Q: What does SevenNet-0+D3(BJ) (machine-learned potential) give for the (010) surface of orthorhombic AuGaSe₂ (space group Pna2₁) (8.5 Å slab)?
A: The surface energy γ is 0.3 J/m².

Task: estimate the PET-OMAD-S (machine-learned potential) result for the (110) surface of orthorhombic Mg₄La₂PtAg (space group Amm2) (9.7 Å slab).
Answer: surface energy γ 1.0 J/m²

Task: estimate the PET-OMat-S (machine-learned potential) result for As substituting for Te (site 7 of 8) in NbWMo2Te8 (space group Pm) (1 in 32) (remark: doubtful: it includes the strain energy of another functional's geometry).
Answer: substitution energy 0.3 eV

Task: estimate the BLYP result for Pd-site Pt in hexagonal BaPd₂Al₉ (space group P6/mmm) (sublattice concentration 1/4) (remark: doubtful: it includes the strain energy of another functional's geometry).
Answer: substitution energy -0.8 eV

Task: estimate the r2SCAN+rVV10 result for rhombohedral Pd₃C (space group R3̄c) (remark: doubtful: it includes the strain energy of another functional's geometry).
Answer: E_form 0.1 eV atom⁻¹

Task: estimate the GGA-PBEsol result for rocksalt SrPo.
Answer: Voigt–Reuss–Hill shear modulus 19.01 GPa, Hill-averaged Young's modulus 47.58 GPa, elastic constant C11 77.29 GPa, elastic constant C12 9.23 GPa, elastic constant C44 12.60 GPa and Voigt-Reuss-Hill Poisson ratio ν_VRH 0.252

Task: estimate the GGA-PBEsol result for ZrVMoGa4 (space group I-4m2).
Answer: B0 156 GPa

Task: estimate the r²SCAN result for the (001) surface of monoclinic SrOsO₃ (space group C2/m) (4.1 Å slab).
Answer: electron affinity 3.7 eV

Task: estimate the GW (G0W0 from r2SCAN) result for neutral antisite Se on the Te sublattice in tetragonal Al₂TeSe₄ (space group I4/m) (28-site supercell).
Answer: calculated width of the largest electronic gap close to EF 2.451 eV and calculated electronic gap between occupied and empty levels 2.451 eV

Task: estimate the LDA result for Al-site Ge in tetragonal CaCu₂Al₂ (space group I4/mmm) (sublattice concentration 1/10).
Answer: density of electronic states g(E) within roughly 0.4 eV on either side of the Fermi level 0.461 states/eV per atom

Task: estimate the SevenNet-l3i5+D3(BJ) (machine-learned potential) result for trigonal Nb₂CSTe (space group P3m1).
Answer: B0 57 GPa

Task: estimate the HISS result for the (101) surface of tetragonal Pd₅Ni (space group P4/mmm) (7.9 Å slab).
Answer: density of electronic states g(E) within roughly 0.2 eV on either side of the Fermi level 0.272 states/eV per atom, spin polarization ratio near the Fermi energy -31.89 % and maximum local spin moment 1.545 Bohr magnetons

Task: estimate the GGA-PBEsol result for Ba-site K in orthorhombic BaPdAuGe₂ (space group Cmme) (sublattice concentration 1/6).
Answer: substitution energy 1.9 eV

Task: estimate the optB88-vdW result for Co-site Fe in trigonal Hf₃Co₂Zn₃ (space group P31m) (sublattice concentration 1/6).
Answer: density of electronic states g(E) within roughly 0.4 eV on either side of the Fermi level 0.679 states/eV per atom

Q: What does SevenNet-l3i5 (machine-learned potential) give for the (11-20) surface of RbBiF6 (space group R-3) (11.7 Å film)?
A: The surface energy γ is 0.1 J/m².

Q: What does HSE give for Pt-site Au (site 3 of 3) in orthorhombic Sr₂CaPt₄Ga₃ (space group C222) (sublattice concentration 1/12)?
A: The density of electronic states g(E) within roughly 0.4 eV on either side of the Fermi level is 0.383 states/eV per atom.

Q: What does mTASK give for Ni-site Rh in ilmenite-type NiTiO₃ (sublattice concentration 1/8) (remark: not the ground state)?
A: The total spin moment ms of the cell is 15 Bohr magnetons and the maximum local spin moment is 1.726 Bohr magnetons.

Task: estimate the BEEF-vdW result for a (110) surface slab of ScAuAgGa (t ≈ 9 Å, outermost Ag atoms replaced with Cu).
Answer: workfunction 4.1 eV

Q: What does r²SCAN give for a neutral Ti vacancy (site 6 of 6) in Ti6RuCu5 (space group P4mm) (48-atom cell)?
A: The density of electronic states g(E) within roughly 0.4 eV on either side of the Fermi level is 0.677 states/eV per atom.

Task: estimate the r²SCAN result for Ru-site Fe (next to 8 Al) in tetragonal TiTa₂Ru₅Al₂ (space group P4/mmm) (20% Fe doping).
Answer: density of electronic states g(E) within roughly 0.4 eV on either side of the Fermi level 0.461 states/eV per atom

Q: What does GGA-PBEsol give for BiTeS (space group C2/m)?
A: The Voigt-Reuss-Hill Poisson ratio ν_VRH is 0.343, the polycrystalline longitudinal elastic wave velocity vl is 2.694 km/s, the polycrystalline shear wave velocity is 1.317 km/s and the θD from elastic constants is 142.5 K.

Task: estimate the AM05 result for neutral antisite Rh on the Na sublattice in rhombohedral NaRhSe₂ (space group R3̄m) (28-atom cell, chemical potentials of the pure elements) (remark: doubtful: it includes the strain energy of another functional's geometry).
Answer: defect formation enthalpy ΔHf 3.6 eV

Task: estimate the PET-OMAD-S (machine-learned potential) result for monoclinic Hg₂MgZn₃SSe₅ (space group Cm).
Answer: volume 24 Å3/atom

Q: What does GGA-PBEsol give for the (101) surface of SrGaAlSe4 (space group P4/nbm) (7.2 Å film)?
A: The electron affinity is 3.7 eV.